Calculated properties

CsKAsP2 in Fmmm
functional: r²SCAN
electron effective mass m*: 0.83 m_e

CdSb2O4 in C2/m, #12
functional: r2SCAN+rVV10
electron effective mass m*: 0.77 m_e

AuGaS3 in Pmma
functional: r²SCAN
electron effective mass m*: 0.29 m_e

Na2CdZnP2 in Pmmn
functional: r²SCAN
electron effective mass m*: 0.13 m_e

In2BeO4 in I4/mmm, #139
functional: r²SCAN
electron effective mass m*: 0.17 m_e

CaAg2GeS4 in I222, #23
functional: r²SCAN
electron effective mass m*: 0.28 m_e

In2Mn2O7 in Fd-3m, #227
functional: r2SCAN+U
electron effective mass m*: 0.40 m_e

HgCdO2 in R-3m
functional: r2SCAN+rVV10
electron effective mass m*: 0.34 m_e

Hg2RbPBr2 in P-4m2, #115
functional: r2SCAN+rVV10
electron effective mass m*: 0.21 m_e

AsSeI in P21/c, #14
functional: r2SCAN+rVV10
electron effective mass m*: 0.62 m_e

LaMg2I7 in P21/m
functional: r²SCAN
electron effective mass m*: 1.51 m_e

CrBeO4 in I-4, #82
functional: r²SCAN
electron effective mass m*: 5.65 m_e